Simulation summary

At the HSE06 level, interstitial C near the interface between nitrided SiO2 and the polar faces of 4H-SiC (5.4 Å into the 4H-SiC from interface 2, the C face, (000-1), of 4H-SiC against nitrided SiO2, bonded to 1 C + 2 Si at charge +2, bonded to 4 Si at charge -2) (remark: one site in one model; this method missed its lab check) shows a transition level above valence band of amorphous SiO2 (+1/0) of 3.82 eV, a transition level below conduction band of amorphous SiO2 (+1/0) of 3.65 eV, a transition level above valence band of 4H-SiC (0/-1) of 2.70 eV, a transition level below conduction band of 4H-SiC (0/-1) of 0.43 eV, a transition level above valence band of amorphous SiO2 (0/-1) of 5.04 eV and a transition level below conduction band of amorphous SiO2 (0/-1) of 2.44 eV.
According to HSE06, an O vacancy near the interface of SiO2 on relaxed Si0.25Ge0.75(001) (1.5 Å into the amorphous SiO2 from interface 1, at a site bonded to 2 Si) (remark: one site in one model; one charge is only metastable; not converged with the cell's size; this method missed its lab check) has a transition level above valence band of amorphous SiO2 (+2/0) of 3.16 eV and a transition level below conduction band of amorphous SiO2 (+2/0) of 4.31 eV.
At the HSE06 level, a single Ge vacancy in the near-interface region of SiO2 on (001)-oriented Ge (site with 4 bonded Ge neighbours, 4.9 Å into Ge from interface 1) (remark: one site in one model; not converged with the cell's size; this method missed its lab check) shows a transition level above valence band of amorphous SiO2 (-1/-2) of 3.67 eV and a transition level below conduction band of amorphous SiO2 (-1/-2) of 3.80 eV.
According to HSE06, an O vacancy near the interface of orthorhombic HfO2(100) on amorphous SiO2 (0.3 Å into the orthorhombic HfO2 from interface 2, at a site bonded to 2 Hf + 1 Si) (remark: one site in one model; this method missed its lab check) has a transition level above valence band of amorphous SiO2 (-1/-2) of 5.96 eV and a transition level below conduction band of amorphous SiO2 (-1/-2) of 1.52 eV.